{"formula": "amorphous SiO2 of ordinary density, built by bond switching", "case": "one Kr atom", "xc": "rev-vdW-DF2 on r2SCAN+rVV10 geometries", "remark": "not checked against measurements; the glass is a bond-switching model", "solution energy at the most stable site (relative to the free gas, negative if bound, median of 5 cells) [eV]": -0.25}